First-principles data

PdNiGe2 (Pmc21) | HSE | E_f: -0.4 eV/atom
AlGa₃Sb₃As (Cm, no. 8) | r²SCAN-L | E_f: -0.3 eV/atom
Cu₃SbTe₄ (C2/m, no. 12) | r²SCAN | E_f: 0.0 eV/atom
Sc6HfZrCu4 (I4/mmm) | LDA (remark: doubtful: it includes the strain energy of another functional's geometry) | E_f: -0.1 eV/atom